Calculated properties

free-standing ZrO₂ slab (parent phase: antipolar orthorhombic Pbca, orientation: (001), cation layers: 5), indexed on a 10.1 × 5.3 × 5.1 Å cell, bare by r2SCAN+rVV10 (remark: not checked against measurements; the k-mesh can miss a band edge) => ionisation energy (mean of both faces) 6.98 eV, mean of the top- and bottom-surface EAs 3.11 eV, calculated E_g (counting any surface states) 3.87 eV
a free-standing (101) film of 6 cation layers cut from rutile (P42/mnm) TiO2, in-plane lattice relaxed, with areas as cut, bare by r2SCAN+rVV10 (remark: the same calculation in HSE06 missed its lab check; the k-mesh can miss a band edge) => depth of the bulk valence band maximum below the average of the two surface vacuum levels 6.89 eV
a free-standing (010) film of 6 cation layers cut from antipolar orthorhombic (Pbca) Hf0.5Zr0.5O2, indexed on a 10.0 × 5.2 × 5.1 Å cell, Hf and Zr in alternate planes, at +3% biaxial strain, bare by one-shot HSE06 on r2SCAN+rVV10 orbitals and geometries (remark: this method missed its lab check; it may have no barrier to the lower form; only metastable; the k-mesh can miss a band edge) => IP (bulk VBM, higher-vacuum-level side) 9.40 eV, ionisation energy I from bulk E_v at the face with lower E_vac 8.99 eV
a free-standing (110) film of 4 cation layers cut from tetragonal (P42/nmc) HfO2, indexed on a 3.6 × 3.6 × 5.2 Å cell, in-plane lattice relaxed, with areas as cut, bare, held to its symmetry by one-shot HSE06 on r2SCAN+rVV10 orbitals and geometries (remark: not checked against measurements; keeps its phase only while its symmetry is held; the k-mesh can miss a band edge) => ionisation energy (mean of both faces) 8.43 eV, mean of the top- and bottom-surface EAs 3.57 eV, calculated E_g (counting any surface states) 4.86 eV